DFT results

triclinic TeSe (space group P1, #1), Na_i / r2SCAN+rVV10, against HSE06's band edges / donor energy level below the bottom of the conduction band: 0.13 eV / energy of the defect's acceptor level (E_VBM = 0): 0.88 eV / depth of the deepest CTL from the closest band edge: 0.13 eV
cubic Ca6Sn2O (space group Fm-3m, #225), Cu_i / a hydrogen-like model (on r2SCAN's band mass) (remark: a hydrogen-like estimate) / donor energy level below the bottom of the conduction band: 0.00 eV / depth of the deepest CTL from the closest band edge: 0.00 eV
ZrO2 (space group Pca21), Mn on Zr's site / r2SCAN, against HSE06's band edges / donor energy level below the bottom of the conduction band: 4.60 eV / energy of the defect's acceptor level (E_VBM = 0): 2.30 eV
tetragonal Sr2PtTiO6 (space group I4/m, #87), Na_i / r2SCAN, against HSE06's band edges / donor energy level below the bottom of the conduction band: 0.32 eV / energy of the defect's acceptor level (E_VBM = 0): 2.39 eV / depth of the deepest CTL from the closest band edge: 0.32 eV
stannite Cu2ZnSnS4, Ni_i / r2SCAN, against HSE06's band edges / donor energy level below the bottom of the conduction band: 0.51 eV / depth of the deepest CTL from the closest band edge: 0.51 eV
AgCuHgGeTe4 (space group I-4), interstitial As / a hydrogen-like model (on r2SCAN's band mass) (remark: a hydrogen-like estimate) / donor energy level below the bottom of the conduction band: 0.01 eV / depth of the deepest CTL from the closest band edge: 0.01 eV
beta-Ga2O3 (space group C2/m), interstitial P / r2SCAN, against HSE06's band edges / donor energy level below the bottom of the conduction band: 0.91 eV / energy of the defect's acceptor level (E_VBM = 0): 3.27 eV / depth of the deepest CTL from the closest band edge: 1.54 eV
monoclinic Al2Ge2O7 (space group C2/c, #15), Mg_i / r2SCAN, against HSE06's band edges / donor energy level below the bottom of the conduction band: 1.44 eV / depth of the deepest CTL from the closest band edge: 1.44 eV